DFT results

Calculations on the manganese iron oxide MnFeO2 (C2/m) with r2SCAN+U yield an enthalpy of formation of -1.69 eV atom⁻¹.

With DFT (r2SCAN), we obtain for Hf12Ti35Si (Amm2) an average volume per atom of 18.4 A^3/atom.

With DFT (r2SCAN), we obtain for the technetium cobalt germanide Tc3CoGe4 (R3) a B0 of 187 GPa.

With DFT (r2SCAN), we obtain for Yb3AsN (Pm-3m) a magnetization M of 0.00 Bohr magnetons per atom.

With r2SCAN+rVV10, we obtain for Tl13Sb5O2 (P-1) a D_calc of 9.48 g cm⁻³, a decomposition energy ΔEd (compound minus competing phases) of 19 meV per atom, a cohesive energy of 2.76 eV atom⁻¹ and a Fermi-level density of states of 0.12 per eV per atom.

With r2SCAN+U, we obtain for the aluminum molybdenum oxide AlMo31O48 (R3) a B0 of 197 GPa.

Calculations on the (100) facet of K2Pt2V2OS7 (Pmn21) (slab: large) with the study of adsorption in HSE06+D4 (starting from r2SCAN+rVV10's structures) yield an energy of adsorption of hydrogen from D4-corrected HSE06 of 0.14 eV.

With DFT (r2SCAN), we obtain for the lithium zinc fluoride Li2ZnF4 (Cmmm) an average volume per atom of 10.3 A^3/atom.

Calculations on Sc2GaTe (Cmcm) with DFT (r2SCAN) yield a magnetization M of 0.00 Bohr magnetons per atom.

Calculations on Bi11MnO11(SO3)6F (P1) with hybrid DFT (HSE06) yield a calculated smallest direct gap of 3.49 eV.

Calculations on MnHAsO3 (P-31m) with r2SCAN+U+rVV10 yield a calculated smallest direct gap of 2.07 eV.

With hybrid DFT (HSE06), we obtain for orthorhombic CaGeO3 perovskite a calculated smallest direct gap of 3.96 eV.

With DFT (r2SCAN), we obtain for the (112) surface of Y3Ni2RhAs3 (Cmcm) (no spin) a surface energy per unit area of 1.41 J m-2.

With HSE06+D3, we obtain for Cd4(OH)BrCl4F2 (R-3m) a calculated smallest direct gap of 2.11 eV and a D_calc of 4.79 g cm⁻³.

With DFT (r2SCAN), we obtain for Mn5As4 (Cmc21) a maximum atomic magnetic moment μ_max of 4.00 μ_B, a magnetization of 0.28 T, a magnitude of the spin polarization at the Fermi level of 6 % and a min(E_non-FM) − EFM of -107 meV per magnetic atom.

Calculations on the lithium zinc gallium arsenide LiZnGaAs2 (P-4m2) with DFT (r2SCAN) yield a B0 of 64 GPa.

Calculations on Ca2Ni3O8 (P4332) with r2SCAN+U+rVV10 yield a B0 of 126 GPa.

Calculations on MgTe (P3m1) with r2SCAN+rVV10 yield an enthalpy of formation of -0.99 eV atom⁻¹. Measurements on MgTe (wurtzite, P63mc) find a formation enthalpy of -209.3 kJ/mol (298 K).

Calculations on the manganese cobalt germanide MnCoGe2 (P21) with DFT (r2SCAN) yield a D_calc of 8.27 g cm⁻³, a decomposition energy ΔEd (compound minus competing phases) of 169 meV per atom, a cohesive energy of 3.94 eV atom⁻¹ and a Fermi-level density of states of 0.48 per eV per atom.

Calculations on the titanium iridium oxide TiIrO4 (Cmmm) with DFT (r2SCAN) yield an enthalpy of formation of -2.07 eV atom⁻¹.

Calculations on the cadmium palladium telluride Cd16PdTe16 (R3m) with DFT (r2SCAN) yield a decomposition energy ΔEd (compound minus competing phases) of 31 meV per atom.

With DFT (r2SCAN), we obtain for Na2BiNbO6 (R3) a D_calc of 5.94 g cm⁻³ and a cohesive energy of 4.76 eV atom⁻¹.

With hybrid DFT (HSE06), we obtain for AgAlSeS (I212121) a calculated smallest direct gap of 2.78 eV and a calculated fundamental gap including spin–orbit effects of 2.69 eV.

Calculations on Co16Al15B (C2/m) with DFT (r2SCAN) yield an average volume per atom of 11.1 A^3/atom.